DFT results

Cd2ZnSTe2 in P3m1, (11-20) surface, 8.6 Å film / DFT-PBEsol / mean distance to the nearest neighbour: 2.539 Å / distance between the film's outermost nuclei: 7.493 Å / shortest distance between two atoms: 2.457 Å
TiCoNi$_{2}$Al$_{2}$ in P3m1, (11$\bar{2}$0) face, 6.2 Å thick / DFT-PBE / mean distance to the nearest neighbour: 2.453 Å / distance between the film's outermost nuclei: 4.235 Å / shortest distance between two atoms: 2.371 Å